| Formula | Space group | System | Method | Remark | Result |
|---|---|---|---|---|---|
| intermetallic FeCo4Ni7 | P-1, No. 2 | (001)-oriented surface, 6.0 Å thick layer | HSE | - | N(E) within ~0.2 eV of EF 0.267 states/eV per atom; spin polarization near EF -4.45 %; maximum spin magnetic moment on a single atom 3.330 Bohr magnetons |
| intermetallic NbMo3 | Fm-3m, No. 225 | (110)-oriented surface, 11.2 Å thick layer | GGA-PBEsol | doubtful | N(E) within ~0.2 eV of EF 0.765 states/eV per atom |
| intermetallic SrMgPd2 | R-3m, No. 166 | (10-10)-oriented surface, 7.8 Å thick layer | DFT-LDA | doubtful | N(E) within ~0.2 eV of EF 0.518 states/eV per atom |
| Pt4Sn | I4/m | (100) surface, 9.4 Å film | MS0 | - | N(E) within ~0.2 eV of EF 0.800 states/eV per atom |
| intermetallic Y2ZnSn | P2_1/m, No. 11 | - | GGA-PBEsol | - | N(E) within ~0.2 eV of EF 1.061 states/eV per atom; Voigt–Reuss–Hill shear modulus 35.78 GPa; isotropic Young's modulus in the Voigt–Reuss–Hill (VRH) scheme 91.36 GPa; Poisson's ratio (Hill) 0.277; speed of sound (longitudinal, polycrystalline) 4.379 km/s; transverse elastic wave velocity in the polycrystal 2.433 km/s |
| intermetallic FePt2 | I4/mmm, No. 139 | - | MS-B86bl | - | N(E) within ~0.2 eV of EF 0.627 states/eV per atom; average band velocity magnitude at EF 5.751 10⁵ m/s; spin polarization near EF -31.29 %; maximum spin magnetic moment on a single atom 3.152 Bohr magnetons |
| calcium tungsten fluoride (CaWF6) | Fm-3m, No. 225 | (110)-oriented surface, 8.9 Å thick layer | TM | - | N(E) within ~0.2 eV of EF 1.373 states/eV per atom |
| intermetallic CoNi4Cu | P4/mmm, No. 123 | (101)-oriented surface, 9.6 Å thick layer | r²SCAN | - | N(E) within ~0.2 eV of EF 1.038 states/eV per atom; spin polarization near EF -71.19 %; maximum spin magnetic moment on a single atom 2.062 Bohr magnetons |
| intermetallic IrCo4Ni3 | P3m1, No. 156 | (11-20)-oriented surface, 5.1 Å thick layer | HSE | doubtful: the cells may be in different spin or electronic states, so their differences needn't come from the stated change | N(E) within ~0.2 eV of EF 0.163 states/eV per atom; spin polarization near EF 53.51 %; maximum spin magnetic moment on a single atom 2.231 Bohr magnetons |
| Au5Zn2Al2 | C2/m | (001) surface, 5.2 Å film | r²SCAN | - | N(E) within ~0.2 eV of EF 0.268 states/eV per atom |
| In3Se2S2 | C2/m, No. 12 | (110)-oriented surface, 3.7 Å thick layer | r2SCAN+rVV10 | - | N(E) within ~0.2 eV of EF 0.653 states/eV per atom |
| intermetallic Au2Ag3Cu2 | Cmmm, No. 65 | - | HSE | - | N(E) within ~0.2 eV of EF 0.224 states/eV per atom |
| CmAs | Fm-3m | - | OFR2 | - | N(E) within ~0.2 eV of EF 0.175 states/eV per atom; average band velocity magnitude at EF 4.976 10⁵ m/s; spin polarization near EF 16.61 %; maximum spin magnetic moment on a single atom 6.789 Bohr magnetons |
| intermetallic ZrIn2 | - | (001) surface slab, t ≈ 14 Å, outermost In atoms replaced with Sn | LDA (VWN) | - | N(E) within ~0.2 eV of EF 0.501 states/eV per atom |
| intermetallic Ni3ZnAl2 | P4/mmm, No. 123 | (110)-oriented surface, 8.1 Å thick layer | GGA-PBEsol | - | N(E) within ~0.2 eV of EF 0.481 states/eV per atom |
| RhNi3Si2 | Pmc21 | (010) surface, 13.8 Å film | HISS | - | N(E) within ~0.2 eV of EF 0.174 states/eV per atom |